Computed values

With HSE06 hybrid DFT, we obtain for interstitial H near the interface of Al2SiO5 on GaN(0001) (3.9 Å into the GaN from interface 1, the Ga face, (0001), of GaN against Al2SiO5, bonded to 1 N at charge +1, bonded to 3 Ga at charge -1) (remark: one site in one model; its depth differs with its charge; this method missed its lab check) a thermodynamic charge transition level ε(+1/-1) referenced to the GaN valence band maximum of 2.84 eV, a conduction band minimum of GaN minus the (+1/-1) charge transition level of 0.37 eV, a thermodynamic transition level ε(+1/-1) relative to the valence band maximum of amorphous Al$_2$SiO$_5$ of 3.63 eV and a CTL (+1/-1) depth below the a-Al$_2$SiO$_5$ CBM of 2.09 eV.
With HISS, we obtain for Fe on Ga's site with added H near the interface of Si3N4 on the polar faces of GaN (3.2 Å into the GaN from interface 1, the Ga face, (0001), of GaN against Si3N4) (remark: one site in one model; its depth differs with its charge; not checked against measurements) a thermodynamic charge transition level ε(+1/0) referenced to the GaN valence band maximum of 1.25 eV.